Calculated properties

Q: What does HSE06 hybrid DFT give for MnN2Se2 (P-3m1)?
A: The average DOS within approximately ±0.2 eV of the Fermi level is 0.103 states/eV per atom, the spin polarization P close to the Fermi level is 99.97 % and the largest local magnetic moment (spin contribution) is 3.679 Bohr magnetons.

Task: estimate the LAK result for trigonal Ga$_4$NPAs$_2$ (P3m1).
Answer: average DOS within approximately ±0.2 eV of the Fermi level 0.051 states/eV per atom

Q: What does DFT-LDA give for Ti2FePt (P4/mmm)?
A: The average DOS within approximately ±0.2 eV of the Fermi level is 0.894 states/eV per atom and the mean magnitude of the group velocity on the Fermi surface is 2.819 10⁵ m/s.

Task: estimate the r2SCAN meta-GGA result for rhombohedral Ta$_2$NbMo$_3$ (R$\bar{3}$m) (using the Hf$_2$NbMo$_3$ cell parameters).
Answer: average DOS within approximately ±0.2 eV of the Fermi level 0.636 states/eV per atom, VRH shear modulus G 64.16 GPa, modulus of elasticity (Hill average) 172.2 GPa, single-crystal elastic constant C11 277.8 GPa, single-crystal elastic constant C12 148.4 GPa and single-crystal elastic constant C13 127.4 GPa

Q: What does r2SCAN meta-GGA give for rhombohedral Co$_5$PdMn$_2$ (R3m)?
A: The average DOS within approximately ±0.2 eV of the Fermi level is 0.766 states/eV per atom, the spin polarization P close to the Fermi level is -56.82 % and the largest local magnetic moment (spin contribution) is 3.602 Bohr magnetons.

Q: What does MGGAC give for tetragonal GdNiBi$_2$ (P4/nmm)?
A: The average DOS within approximately ±0.2 eV of the Fermi level is 0.586 states/eV per atom, the spin polarization P close to the Fermi level is -9.96 % and the largest local magnetic moment (spin contribution) is 6.870 Bohr magnetons.

Task: estimate the r2SCAN meta-GGA result for tetragonal Mn$_5$FeAu$_2$N$_2$ (I4/mmm).
Answer: average DOS within approximately ±0.2 eV of the Fermi level 0.288 states/eV per atom, spin polarization P close to the Fermi level -40.57 % and largest local magnetic moment (spin contribution) 3.673 Bohr magnetons

Q: What does PBEsol+SOC give for tetragonal CaCoNiGe$_2$ (I$\bar{4}$m2) (biaxial ε$_∥$ = -1%, (001) plane)?
A: The average DOS within approximately ±0.2 eV of the Fermi level is 0.667 states/eV per atom, the largest local magnetic moment (spin contribution) is 0.458 Bohr magnetons and the largest absolute orbital contribution to an atom's magnetic moment is 0.036 Bohr magnetons.

Q: What does r2SCAN meta-GGA give for orthorhombic CrCo$_3$ (Pmmn) (using the CrRu$_3$ cell parameters) (remark: doubtful: the cells may be in different spin or electronic states, so their differences needn't come from the stated change)?
A: The average DOS within approximately ±0.2 eV of the Fermi level is 0.963 states/eV per atom, the spin polarization P close to the Fermi level is -6.69 % and the largest local magnetic moment (spin contribution) is 2.907 Bohr magnetons.

Q: What does HSE06 hybrid DFT give for rhombohedral Rh$_4$Ga$_3$Ge (R3) (using the Co$_4$Ga$_3$Ge cell parameters)?
A: The average DOS within approximately ±0.2 eV of the Fermi level is 0.376 states/eV per atom.

Task: estimate the AM05 result for cubic ScNi$_2$ (Fd$\bar{3}$m) (at 5 GPa).
Answer: average DOS within approximately ±0.2 eV of the Fermi level 0.675 states/eV per atom

Task: estimate the r2SCAN+D3(BJ) result for trigonal HfZrTaSe$_6$ (P3m1) ((0001) plane strained biaxially by +1%, remaining dimensions unchanged).
Answer: average DOS within approximately ±0.2 eV of the Fermi level 0.311 states/eV per atom, E$_{strain}$ 2.219 meV/atom and avg. in-plane stress (+ = tension) 1.484 GPa